[MACE-MPA-0 (machine-learned potential)] orthorhombic CaAg2 (#74) (remark: without LO-TO splitting): highest optical phonon frequency at Γ = 167 cm^-1
[PET-OMat-S (machine-learned potential)] rhombohedral Al5N2P2As (#160), -3% uniaxial strain along [1-100] (remark: without LO-TO splitting): highest optical phonon frequency at Γ = 690 cm^-1
[LDA] trigonal RbNaTeCl6 (#149): mean atomic volume = 30.2 Å³ per atom
[PBEsol] CdAl2GeN4 (I-42m): formation enthalpy = -0.75 eV per atom
[r²SCAN] cubic WPtAgAl (#216): lowest zone-centre optic mode frequency (negative when imaginary) = 99.43 cm^-1
[TPSS] BaLaAu2Sn2 (P-3m1), +1.5% uniaxial strain along [0001]: mean atomic volume = 28.7 Å³ per atom
[r2SCAN+D3(BJ)-ATM] rhombohedral Na2Li2BaP2 (#166): lowest zone-centre optic mode frequency (negative when imaginary) = 84.45 cm^-1, ε∞ (isotropic average) = 6.694, n_avg (long-wavelength limit, mean over directions) = 2.587
[PBEsol] tetragonal Mg4RhCu (#123) (remark: without LO-TO splitting): highest optical phonon frequency at Γ = 332 cm^-1